GFN1-xTB (tight binding) run on ordered Hf0.25Ti0.75O2 [C2/m], +3.6% shear strain between [001] and [010] (remark: doubtful) finished: CBM effective mass = 1.30 m_e
PBE+D3(BJ) run on Al4Te2SeS [P3m1], on the lattice of Ga4Te2SeS finished: incompressibility = 34 GPa